Computed values

Mg2Zr3In3 (C222) was studied in r2SCAN+SOC (remark: doubtful: it includes the strain energy of another functional's geometry), where its energy of mixing ΔE_mix (reference states: MgZr3 and MgIn3, both in space group I4/mmm) equals -130.8 meV per atom.